DFT results

crystal; system; theory; remark; energy per atom above the bulk-metal reference [eV]; average binding energy per atom of the supported cluster, free-atom reference (positive = bound) [eV]; energy cost of dividing into two surface-bound clusters with 4 and 2 atoms [eV]; energy cost of dividing into two surface-bound clusters with 3 and 3 atoms [eV]
a 6-atom Fe cluster on α-cristobalite SiO2(101) with 2.4 OSiMe3 and 2.4 OH per nm²; lowest form found, unreacted with the surface; DFT-PBEsol; "the same calculation in r2SCAN+rVV10 missed its lab check; may include a change of the surface itself; an atom lies within the surface; rests on an intact structure that is metastable against reacting with the surface"; 2.46; 3.20; 3.17; 3.98